First-principles data

Calculations on a N-vacancy complex in diamond-cubic Ge (space group Fd-3m) (at the measured lattice, charge 0, spin 1/2, about Cs symmetry, nucleus: Ge with 4 Ge at 2.44 to 2.48 Å, 5.86 Å from the atom with the most spin, mean of 2 alike) with DD-PBE0 on HSE06 geometries (remark: probably depends on the cell's size; sensitive to the k-mesh) yield an integrated spin magnetization in the atom's Voronoi volume of 0.036 electrons. Calculations on Co replacing Si in sinoite (Si2N2O) (charge -1, spin 2, about C1 symmetry, nucleus: Co with 1 O at 1.79 Å and 3 N at 1.88 Å, part of the defect and with the most spin) with DD-PBE0 on HSE06 geometries yield an integrated spin magnetization in the atom's Voronoi volume of 3.137 electrons. With HSE06, we obtain for B on C's site next to Ga on Si's site in 4H-SiC (space group P63mc) (4H polytype, charge -1, spin 1/2, on the hexagonal site of Si and the quasi-cubic site of C, about Cs symmetry, nucleus: Si with 3 C at 1.89 to 1.90 Å and 1 B at 1.91 Å, 1.91 Å from the atom with the most spin) an integrated spin magnetization in the atom's Voronoi volume of 0.012 electrons, an integrated s spin density inside the atomic PAW sphere of -0.002 electrons, a p-projected spin magnetization within the atom's PAW sphere of -0.004 electrons and a d-orbital spin population in the atom's PAW sphere of 0.008 electrons. Calculations on Fe on C's site in C (space group Fd-3m) (charge -1, spin 1/2, about C3v symmetry, nucleus: Fe with 4 C at 1.75 Å, part of the defect and with the most spin) with DD-PBE0 on HSE06 geometries yield an integrated spin magnetization in the atom's Voronoi volume of 0.645 electrons. Calculations on Rh on Hf's site in HfZrO4 (space group Pc) (polar orthorhombic phase, Hf and Zr in alternate (001) planes, charge 0, spin 1/2, about C1 symmetry, nucleus: Zr with 7 O at 2.08 to 2.30 Å, 3.65 Å from the atom with the most spin) with DD-PBE0 on HSE06 geometries yield an integrated spin magnetization in the atom's Voronoi volume of 0.003 electrons. With PBEsol on HSE06 geometries, we obtain for a substitutional Sn atom adjacent to a substitutional Pt atom in diamond cubic Si (space group Fd-3m) (charge +1, spin 1/2, about Cs symmetry, nucleus: Sn with 3 Si at 2.55 to 2.56 Å and 1 Pt at 2.59 Å, part of the defect, 3.92 Å from the atom with the most spin) an integrated spin magnetization in the atom's Voronoi volume of 0.014 electrons. With r²SCAN on HSE06 geometries, we obtain for a Si-on-N antisite adjacent to Al replacing Si in β-Si3N4 (charge +1, spin 1/2, on the N site with 3 Si at a mean 1.73 Å, about C1 symmetry, nucleus: Si with 3 N at 1.70 to 1.73 Å and 1 Si at 2.21 Å, 2.21 Å from the atom with the most spin) (remark: this charge is never the stable one) an integrated spin magnetization in the atom's Voronoi volume of 0.030 electrons. Calculations on vanadium replacing Zr in baddeleyite (ZrO2) (charge +2, spin 1/2, about C1 symmetry, nucleus: V with 6 O at 1.71 to 2.35 Å, part of the defect, 2.86 Å from the atom with the most spin) with DD-PBE0 on HSE06 geometries (remark: a lower, rearranged state exists) yield an integrated spin magnetization in the atom's Voronoi volume of -0.018 electrons.